crystal  space group  case  theory  result
Ac$_2$HfN$_2$S$_2$  I4/mmm  uniaxial strain ε = +3% along [001]  MN15-L  conduction-band effective mass 0.41 m_e
KOsBr6  R-3m  at 1 GPa  LDA  total magnetic moment per atom 0.28 μB per atom